DFT results

crystal & symmetry & system & functional & remark & result \\
\hline
rock-salt magnesium oxide & - & substitutional lithium on the magnesium site (Li_Mg), charge +1, spin 1, about Cs symmetry, nucleus: O with 6 Mg at 2.08 to 2.14 Å, 2.95 Å from the atom with the most spin, mean of 2 alike & DD-PBE0 on HSE06 geometries & HSE06, which gave the structure, may spread the hole too far & isotropic hyperfine interaction with the oxygen-17 nucleus -1.57 MHz; anisotropic ¹⁷O hyperfine coupling constant b (A∥ = a + 2b) -3.24 MHz; ¹⁷O C_Q -0.99 MHz; atomic spin population (Voronoi partitioning) 0.035 electrons \\
argutite (germania) & - & gallium–gallium defect pair (Ga_Ge–Ga_Ge), charge 0, spin 1, about Cs symmetry, nucleus: O with 2 Ge at 1.86 to 1.87 Å and 1 Ga at 1.94 Å, 2.71 Å from the atom with the most spin, mean of 2 alike & r2SCAN on HSE06 geometries & in a test radical the isotropic part was over 25% off the all-electron value & isotropic hyperfine interaction with the oxygen-17 nucleus -1.82 MHz; anisotropic ¹⁷O hyperfine coupling constant b (A∥ = a + 2b) -2.88 MHz \\
HZO (HfZrO₄) & Pc & substitutional yttrium on the hafnium site (Y_Hf), polar orthorhombic phase, Hf and Zr in alternate (001) planes, charge 0, spin 1/2, about C1 symmetry, nucleus: O with 2 Hf at 2.13 to 2.21 Å, 1 Zr at 2.29 Å and 1 O at 2.36 Å, with the most spin & DD-PBE0 on HSE06 geometries & a lower, rearranged state exists; the defect's images may have set the spin's place & isotropic hyperfine interaction with the oxygen-17 nucleus -47.9 MHz; anisotropic ¹⁷O hyperfine coupling constant b (A∥ = a + 2b) -93.7 MHz; ¹⁷O C_Q -9.45 MHz; atomic spin population (Voronoi partitioning) 0.596 electrons \\
polar orthorhombic hafnia & Pca2₁ & silicon–carbon defect pair (Si_Hf–C_O), charge +1, spin 1/2, on the O site with 4 Hf at a mean 2.18 Å, about C1 symmetry, nucleus: O with 3 Hf at 2.07 to 2.13 Å, 2.67 Å from the atom with the most spin & HSE06 & the electron may be partly the host's own & isotropic hyperfine interaction with the oxygen-17 nucleus -21.1 MHz; anisotropic ¹⁷O hyperfine coupling constant b (A∥ = a + 2b) -4.93 MHz; ¹⁷O C_Q 1.80 MHz; η 0.57; atomic spin population (Voronoi partitioning) 0.033 electrons; s-projected spin magnetization within the atom's PAW sphere 0.002 electrons \\
alpha-quartz silica & - & potassium–gallium defect pair (Kᵢ–Ga_Si), charge +1, spin 1/2, about C1 symmetry, nucleus: O with 1 Si at 1.62 Å, 1 Ga at 1.81 Å and 1 K at 2.77 Å, 2.47 Å from the atom with the most spin & PBEsol on HSE06 geometries & HSE06, which gave the structure, may spread the hole too far & isotropic hyperfine interaction with the oxygen-17 nucleus -14.5 MHz; anisotropic ¹⁷O hyperfine coupling constant b (A∥ = a + 2b) -39.9 MHz; atomic spin population (Voronoi partitioning) 0.253 electrons \\
hafnon (hafnium silicate) & - & boron–aluminum defect pair (B_Si–Al_Si), charge -1, spin 1/2, about Cs symmetry, nucleus: O with 1 B at 1.62 Å and 2 Hf at 2.31 to 2.36 Å, with the most spin & PBEsol on HSE06 geometries & - & isotropic hyperfine interaction with the oxygen-17 nucleus -23.1 MHz; anisotropic ¹⁷O hyperfine coupling constant b (A∥ = a + 2b) -83.0 MHz; ¹⁷O C_Q -7.04 MHz; atomic spin population (Voronoi partitioning) 0.562 electrons \\
monoclinic zirconium dioxide & - & substitutional gold on the zirconium site (Au_Zr), charge +2, spin 1/2, about C1 symmetry, nucleus: O with 3 Zr at 2.07 to 2.13 Å, 2.66 Å from the atom with the most spin & r2SCAN on HSE06 geometries & in a test radical the isotropic part was over 25% off the all-electron value & isotropic hyperfine interaction with the oxygen-17 nucleus -13.4 MHz; anisotropic ¹⁷O hyperfine coupling constant b (A∥ = a + 2b) -14.7 MHz \\
rutile TiO2 & P42/mnm & Ir on Ti's site, charge 0, spin 1/2, about C2h symmetry, nucleus: O with 3 Ti at 1.94 to 1.98 Å, 4.57 Å from the atom with the most spin, mean of 4 alike & HSE06 & - & isotropic hyperfine interaction with the oxygen-17 nucleus -0.18 MHz; anisotropic ¹⁷O hyperfine coupling constant b (A∥ = a + 2b) -0.42 MHz; ¹⁷O C_Q 1.68 MHz; η 0.87; atomic spin population (Voronoi partitioning) 0.002 electrons; integrated p spin density inside the atomic PAW sphere 0.002 electrons \\
tetragonal SrTiO3 & I4/mcm & Rh on Ti's site, charge 0, spin 1/2, about C1 symmetry, nucleus: O with 1 Rh at 1.93 Å, 1 Ti at 2.02 Å and 3 Sr at 2.65 to 2.75 Å, 1.93 Å from the atom with the most spin & PBEsol on HSE06 geometries & some of the distortion may be the host's own & isotropic hyperfine interaction with the oxygen-17 nucleus -3.63 MHz; anisotropic ¹⁷O hyperfine coupling constant b (A∥ = a + 2b) -17.8 MHz; ¹⁷O C_Q -4.89 MHz; atomic spin population (Voronoi partitioning) 0.119 electrons \\
cassiterite (tin dioxide) & - & substitutional manganese on the tin site (Mn_Sn), charge +1, spin 2, about C2v symmetry, nucleus: O with 1 Mn at 2.05 Å and 2 Sn at 2.25 Å, 2.05 Å from the atom with the most spin & r2SCAN on HSE06 geometries & in a test radical the isotropic part was over 25% off the all-electron value & isotropic hyperfine interaction with the oxygen-17 nucleus -17.8 MHz; anisotropic ¹⁷O hyperfine coupling constant b (A∥ = a + 2b) -22.8 MHz \\
alpha-aluminum oxide & - & substitutional scandium on the aluminum site (Sc_Al), charge +1, spin 1/2, about C1 symmetry, nucleus: O with 3 Al at 1.86 to 2.01 Å, with the most spin & DD-PBE0 on HSE06 geometries & - & isotropic hyperfine interaction with the oxygen-17 nucleus -53.6 MHz; anisotropic ¹⁷O hyperfine coupling constant b (A∥ = a + 2b) -105 MHz; ¹⁷O C_Q -11.5 MHz; atomic spin population (Voronoi partitioning) 0.657 electrons \\
zirconium silicate (ZrSiO₄) & I4₁/amd & lanthanum–fluorine defect pair (La_Zr–F_O), charge -1, spin 1/2, about Cs symmetry, nucleus: O with 1 Si at 1.60 Å, 1 Zr at 2.19 Å and 1 La at 2.32 Å, 2.19 Å from the atom with the most spin & r2SCAN on HSE06 geometries & this charge is never the stable one; in a test radical the isotropic part was over 25% off the all-electron value & isotropic hyperfine interaction with the oxygen-17 nucleus 1.17 MHz; anisotropic ¹⁷O hyperfine coupling constant b (A∥ = a + 2b) -0.52 MHz \\
A-type lanthana & - & zirconium–nitrogen defect pair (Zr_La–N_O), charge +1, spin 1/2, on the O site with 6 La at a mean 2.73 Å, about C1 symmetry, nucleus: O with 4 La at 2.36 to 2.50 Å, 4.87 Å from the atom with the most spin & r2SCAN on HSE06 geometries & this charge is never the stable one; in a test radical the isotropic part was over 25% off the all-electron value & isotropic hyperfine interaction with the oxygen-17 nucleus -5.65 MHz; anisotropic ¹⁷O hyperfine coupling constant b (A∥ = a + 2b) -2.54 MHz \\
beta-Ga2O3 & C2/m, no. 12 & substitutional Tc impurity at the Ga site, charge +3, spin 1/2, on the Ga site with 4 O at a mean 1.84 Å, about Cs symmetry, nucleus: O with 1 Tc at 1.73 Å and 2 Ga at 2.19 to 2.20 Å, 1.73 Å from the atom with the most spin & DD-PBE0 on HSE06 geometries & - & isotropic hyperfine interaction with the oxygen-17 nucleus -7.71 MHz; anisotropic ¹⁷O hyperfine coupling constant b (A∥ = a + 2b) -16.3 MHz; ¹⁷O C_Q 4.37 MHz; atomic spin population (Voronoi partitioning) 0.073 electrons \\
B4 zinc oxide & - & nitrogen–silver defect pair (N_O–Ag_Zn), charge -1, spin 1/2, about C3v symmetry, nucleus: O with 4 Zn at 1.95 to 1.99 Å, 3.29 Å from the atom with the most spin, mean of 6 alike & HSE06 & - & isotropic hyperfine interaction with the oxygen-17 nucleus 1.66 MHz; anisotropic ¹⁷O hyperfine coupling constant b (A∥ = a + 2b) -0.18 MHz; ¹⁷O C_Q -0.34 MHz; η 0.79; atomic spin population (Voronoi partitioning) -0.001 electrons \\
cubic Y2O3 & Ia-3 & Ge on Y's site next to N on O's site, charge -1, spin 1/2, on the Y site with 6 O at a mean 2.28 Å, about C1 symmetry, nucleus: O with 3 Y at 2.13 to 2.22 Å, 2.98 Å from the atom with the most spin & PBEsol on HSE06 geometries & this charge is never the stable one & isotropic hyperfine interaction with the oxygen-17 nucleus -29.4 MHz; anisotropic ¹⁷O hyperfine coupling constant b (A∥ = a + 2b) -7.17 MHz; ¹⁷O C_Q -1.62 MHz; atomic spin population (Voronoi partitioning) 0.063 electrons \\